Computed values

Within vdW-DF-cx, tetragonal Mo2NiCo (P4/mmm, no. 123) (remark: doubtful) is found to have an average volume per atom of 12.7 Å^3/atom.
orthorhombic Ba5ZnCd5 (Amm2, no. 38) (+1% biaxial strain in the (001) plane) was studied in PBEsol, where its average volume per atom equals 33.7 Å^3/atom.
Within PET-OMat-S (machine-learned potential), hexagonal Lu3O (P63/mcm, no. 193) (+1.6% biaxial strain in the (10-10) plane) is found to have an average volume per atom of 22.1 Å^3/atom.
GaSiP (R3m) was studied in HSEsol, where its average volume per atom equals 19.9 Å^3/atom.
trigonal Nb3CoNi2Si3 (P3m1, no. 156) was studied in SG4, where its average volume per atom equals 14.9 Å^3/atom.
Within HSE06, tetragonal Pd3Ag2 (P4/mmm, no. 123) (-1% biaxial strain in the (001) plane) is found to have an average volume per atom of 15.8 Å^3/atom.
HfZrTi2Ge8 (Pmm2) was studied in PBEsol, where its average volume per atom equals 16.7 Å^3/atom.
Within PBEsol, rhombohedral Mg3Al2O6 (R3m, no. 160) is found to have an average volume per atom of 10.5 Å^3/atom.
rhombohedral Ba2IrAl (R3m, no. 160) was studied in PBEsol, where its average volume per atom equals 35.2 Å^3/atom.
Ca2HfTiO6 (I4/m) (+2.4% uniaxial strain along [100]) was studied in SevenNet-0 (machine-learned potential), where its average volume per atom equals 12.5 Å^3/atom.
Within PET-OMAD-S (machine-learned potential), trigonal BaZn2Bi2 (P-3m1, no. 164) is found to have an average volume per atom of 30.3 Å^3/atom.
Within SevenNet-l3i5 (machine-learned potential), monoclinic Mo4Mn5CrNi2 (C2/m, no. 12) is found to have an average volume per atom of 12.4 Å^3/atom.
wolframite-type nickel(II) molybdate (-3% biaxial strain in the (001) plane) was studied in HSE06, where its average volume per atom equals 10.2 Å^3/atom.
Within r²SCAN, KGaC2O6 (R-3) is found to have an average volume per atom of 11.9 Å^3/atom.
cubic NbCo2Ir (Fm-3m, no. 225) was studied in PET-OMat-S (machine-learned potential), where its average volume per atom equals 13.5 Å^3/atom.
tetragonal LaSr3Pd (I4mm, no. 107) was studied in PBEsol, where its average volume per atom equals 41.6 Å^3/atom.